We ran r2SCAN+rVV10 on cobalt(III) chloride (No. 12) and found that its onset of strong absorption (10 per μm) is 1.943 eV, its reflectance at 589 nm is 28.30 %, its refractive index at 589 nm is 3.071, its extinction coefficient at 589 nm is 0.748, its refractive index at 193 nm is 1.281 and its extinction coefficient at 193 nm is 1.288. We ran hybrid DFT (HSE06) on Pb2HgO2Cl2 (No. 12) (+2.4% biaxial strain in the (010) plane) and found that its onset of strong absorption (10 per μm) is 4.027 eV, its reflectance at 589 nm is 14.83 %, its refractive index at 589 nm is 2.252, its extinction coefficient at 589 nm is 0.000, its refractive index at 193 nm is 2.239 and its extinction coefficient at 193 nm is 1.311.